Computed values

[PBE] high quartz (silica): formation energy = -2.79 eV/atom [observed: SiO2 (alpha, P3121): formation enthalpy = -910.94 kJ/mol (298 K)]
[PBEsol] ScAlN2 in Cm, -1.5% biaxial strain in the (010) plane, other dimensions held: electron effective mass = 1.23 m_e
[PBE] Cu2ScN2I in I-4m2: formation energy = -0.27 eV/atom
[PET-MAD-S 1.6 (machine-learned potential)] Ti2SiGe in C2/m, +2% biaxial strain in the (001) plane, other dimensions held (remark: without LO-TO splitting): highest zone-center phonon = 320 cm-1
[r²SCAN+rVV10] F6 K2 Mg1 Sn1 in No. 12: formation energy = -3.02 eV/atom
[PBEsol] C1 N1 Nb1 V1 in No. 160: density = 7.208 g/cm³, mean distance to the nearest neighbour = 2.098 Å, lattice constant a = 3.032 Å, lattice constant c = 14.75 Å, mean distance from the V site to its 6 nearest neighbours = 2.104 Å
[PBE] fluorite zirconia: density = 6.163 g/cm³, mean distance to the nearest neighbour = 2.209 Å, lattice constant a = 5.102 Å, mean distance from the Zr site to its 8 nearest neighbours = 2.209 Å [observed: density = 5.89 g/cm³ (cubic, single crystal), a = 5.117 Å (cubic fluorite)]
[r²SCAN] Cd6PAs3 in R-3m: formation energy = 0.01 eV/atom
[PBE+D3(BJ)] ordered GaTe₀.₅Se₀.₂₅S₀.₂₅ in No. 156, under biaxial strain of +2.4% in the (0001) plane, other dimensions fixed (remark: without LO-TO splitting): highest zone-center phonon = 285 cm-1
[AM05] titanium nitride (TiN) in No. 194: density of states within about 0.2 eV of the Fermi level = 0.551 states/eV per atom
[r²SCAN] anhydrite (calcium sulfate) in No. 63, under biaxial strain of -2.4% in the (001) plane, other dimensions fixed: theoretical band gap = 7.14 eV
[PBE] rock-salt CaO in Fm-3m: theoretical smallest direct gap = 4.037 eV [observed: smallest direct gap = 6.88 eV (NaCl type, single crystal, 2 K, direct gap at X point)]
[AM05] Co4 Cu1 Ni3 in No. 47, pressurized to 6 GPa: density of states within about 0.2 eV of the Fermi level = 1.168 states/eV per atom, spin polarisation near the Fermi level = -70.79 %, largest spin moment on one atom = 1.581 μB
[PBE0@PBE] Al3 As2 Sb1 in No. 8: theoretical smallest direct gap = 2.392 eV
[r²SCAN] Cs1 Ni2 O3 in No. 12: magnetic moment = 0.00 μB/atom
[SevenNet-0 (machine-learned potential)] ordered Hf₀.₄Zr₀.₆O₂ in No. 12: bulk modulus = 232 GPa